F on O's site next to interstitial F in monoclinic ZrO2 [P21/c] was studied in DFT-HSE06 (remark: F_O–F_i can rearrange into a lower defect; shallow levels aren't counted), where its lowest stable net charge equals -1 e.
A magnesium–magnesium defect pair (Mg_{Al}–Mg_{Al}) in alpha-Al2O3 was studied in DFT-HSE06 (remark: shallow levels aren't counted), where its lowest stable net charge equals -2 e.
A magnesium–tungsten defect pair (Mg_{Hf}–W_{Hf}) in m-HfO2 was studied in DFT-HSE06 (remark: shallow levels aren't counted), where its lowest stable net charge equals -3 e.
Within DFT-HSE06, a nitrogen–silicon defect pair (N_{O}–Si_{Sc}) in bixbyite Sc2O3 (remark: shallow levels aren't counted) is found to have a lowest stable net charge of -2 e.
Within DFT-HSE06, a magnesium–vacancy defect pair (Mg_{Zn}–V_{Ga}) in InGaZnO4 [P2/m, no. 10] (ordered alloy phase) (remark: shallow levels aren't counted) is found to have a lowest stable net charge of -3 e.
F on O's site next to interstitial H in wurtzite ZnO [P63mc] was studied in DFT-HSE06 (remark: shallow levels aren't counted), where its lowest stable net charge equals 0 e.
A lanthanum–silicon defect pair (La_{Hf}–Si_{Hf}) in ordered Hf0.5Zr0.5O2 [Pc, no. 7] (ordered alloy phase) was studied in DFT-HSE06 (remark: some electrons of La_Hf–Si_Hf(-3) may be the host's own; shallow levels aren't counted), where its lowest stable net charge equals -3 e.
Within DFT-HSE06, a carbon–nitrogen defect pair (C_{O}–N_{O}) in α-quartz SiO2 [P3221, no. 154] (remark: C_O–N_O(-3) may not be converged; shallow levels aren't counted) is found to have a lowest stable net charge of -3 e.
Within DFT-HSE06, a sulfur–sulfur defect pair (S_{C}–S_{C}) in 4H-SiC (remark: shallow levels aren't counted) is found to have a lowest stable net charge of 0 e.
Within DFT-HSE06, a tungsten vacancy (V_{W}) in 2H-WS2 (remark: v_W(-3) may not be converged; shallow levels aren't counted) is found to have a lowest stable net charge of -3 e.
An oxygen–phosphorus defect pair (O_{N}–P_{Si}) in β-Si3N4 was studied in DFT-HSE06 (remark: some electrons of O_N–P_Si(-4) may be the host's own; O_N–P_Si(-4) may not be converged; shallow levels aren't counted), where its lowest stable net charge equals -4 e.
A lithium–beryllium defect pair (Li_{Ga}–Be_{i}) in wurtzite GaN [P63mc, no. 186] was studied in DFT-HSE06 (remark: Li_Ga–Be_i(0) can rearrange into a lower defect; Li_Ga–Be_i(0) is lower with its parts further apart; Li_Ga–Be_i can rearrange into a lower defect; shallow levels aren't counted), where its lowest stable net charge equals 0 e.
A selenium–tungsten divacancy (V_{Se}–V_{W}) in 2H-WSe2 was studied in DFT-HSE06 (remark: v_Se–v_W(-3) may not be converged; shallow levels aren't counted), where its lowest stable net charge equals -3 e.
Within DFT-HSE06, a calcium–vacancy defect pair (Ca_{Y}–V_{Y}) in C-type Y2O3 (remark: Ca_Y–v_Y(-4) may not be converged; shallow levels aren't counted) is found to have a lowest stable net charge of -4 e.
An aluminum–nitrogen defect pair (Al_{Ge}–N_{O}) in rutile GeO2 was studied in DFT-HSE06 (remark: shallow levels aren't counted), where its lowest stable net charge equals -2 e.
Hydrogen in an interstitial position (H_{i}) in cubic GaSb was studied in DFT-HSE06 (remark: the host may rearrange around H_i(-1); shallow levels aren't counted), where its lowest stable net charge equals -1 e.